compound; space group; case; method; remark; result
CHF3 on the bare MgO(100) surface; -; molecularly adsorbed at 0.71 per nm²; r2SCAN+rVV10; -; "net Bader charge on the adsorbate -0.06 e; vacuum level shift on adsorption 0.01 eV"
amorphous mixed oxide of indium, gallium and zinc in the atomic proportions 5:1:3; -; O atom (neighbours Zn at 1.91 Å (which has 4 O), In at 2.00 Å (4 O), In at 2.02 Å (5 O)), sample 5, generated by quenching, no defect introduced, smeared by 1 eV, energy axis anchored to the peak position measured for ZnO; r2SCAN with a full core hole; "not checked against measurements; a learned potential made the glass"; "peak cross-section of the O K-edge absorption (1st of 3 peaks) 0.65 Mb; peak cross-section of the O K-edge absorption (2nd of 3 peaks) 1.03 Mb; peak cross-section of the O K-edge absorption (3rd of 3 peaks) 0.42 Mb"
amorphous mixed oxide of indium, gallium and zinc in the atomic proportions 1:3:6; -; O atom (bonded to 2 In and 2 Zn at 2.03 to 2.20 Å), quenched sample no. 5, free of defects; HSE06 on r2SCAN geometries; "such values missed their lab check; a learned potential made the glass"; quadrupole coupling C_Q of ¹⁷O -3.36 MHz
alpha-As2Te3; #12; Co_i center; G0W0 from r2SCAN + r2SCAN+rVV10 relaxation energies; "a lower state may be missing; spin-orbit coupling matters here, and is left out; less sure for a partly filled d or f shell; not converged with the cell's size; not checked against measurements"; transition level above valence band (0/-1) 0.51 eV